First-principles data

Task: estimate the r2SCAN meta-GGA result for Ni at the coincidence interface of Rh(111) with β-Si3N4(0001) (one solute atom per 1.56 nm², matched at 25:3 surface cells, rotated by 30°, Si3N4 strained by 2% and 2%) (remark: not checked against measurements; an idealized interface, with no sites tried inside the Si3N4; the host has moments that may be an artifact; the fracture surfaces are metastable; includes a transfer of charge that parted faces wouldn't have).
Answer: solute segregation energy to the free Si3N4 fracture surface relative to a substitutional site in bulk Rh (negative if bound) 0.19 eV